VSb2 [C2/m] | DFT-r2SCAN | rigidity modulus: 63.0 GPa | elastic modulus: 150 GPa | Poisson's ratio σ: 0.19 | mass density: 7.76 g cm⁻³ | incompressibility K: 79.5 GPa | universal elastic anisotropy (AU): 0.71
RuRh2Ga3 [P4/mmm] | DFT-r2SCAN | rigidity modulus: 96.3 GPa | elastic modulus: 252 GPa | Poisson's ratio σ: 0.31 | mass density: 10.6 g cm⁻³ | incompressibility K: 217 GPa | universal elastic anisotropy (AU): 0.00
W3MoS8 [P-6m2] | r2SCAN+rVV10 | rigidity modulus: 42.2 GPa | elastic modulus: 103 GPa | Poisson's ratio σ: 0.21 | mass density: 6.91 g cm⁻³ | incompressibility K: 40.8 GPa | universal elastic anisotropy (AU): 6.1
Ba3AlS4Cl [Pnma] | r2SCAN+rVV10 | rigidity modulus: 23.0 GPa | elastic modulus: 59.3 GPa | Poisson's ratio σ: 0.29 | mass density: 4.06 g cm⁻³ | incompressibility K: 45.7 GPa | universal elastic anisotropy (AU): 0.15
Gd2O2Se [P-3m1] | DFT-r2SCAN | rigidity modulus: 62.7 GPa | elastic modulus: 159 GPa | Poisson's ratio σ: 0.27 | mass density: 7.83 g cm⁻³ | incompressibility K: 113 GPa | universal elastic anisotropy (AU): 0.10
KCoCrSe3 [P21/m] | DFT-r2SCAN | rigidity modulus: 18.9 GPa | elastic modulus: 46.9 GPa | Poisson's ratio σ: 0.24 | mass density: 4.43 g cm⁻³ | incompressibility K: 28.3 GPa | universal elastic anisotropy (AU): 1.1
NaZn4P3 [R-3m] | DFT-r2SCAN | rigidity modulus: 36.5 GPa | elastic modulus: 90.5 GPa | Poisson's ratio σ: 0.24 | mass density: 4.25 g cm⁻³ | incompressibility K: 53.5 GPa | universal elastic anisotropy (AU): 0.89
Ti8Nb2Rh [C2/m] | DFT-r2SCAN | rigidity modulus: 43.3 GPa | elastic modulus: 117 GPa | Poisson's ratio σ: 0.35 | mass density: 6.01 g cm⁻³ | incompressibility K: 129 GPa | universal elastic anisotropy (AU): 0.27